RPBE at r2SCAN's lattice run on α-Al2O3 [R-3c], C on Al's site next to Zr on Al's site, charge +2, C3 symmetry, local vibrational mode: the highest of 2, 2-fold degenerate (remark: its lab check passed, but had no case like this) finished: harmonic wavenumber = 1380 cm-1